Calculated properties

crystal  symmetry  functional  field gradient Vzz (P) [×10²¹ V/m²]  field gradient's asymmetry (P)  field gradient Vzz (N) [×10²¹ V/m²]  field gradient's asymmetry (N)  quadrupole coupling size (N) [MHz]  highest NQR line (N) [MHz]
C13H10NO2P  C2  r2SCAN+rVV10  4.85  0.13  -6.15  0.36  3.04  2.55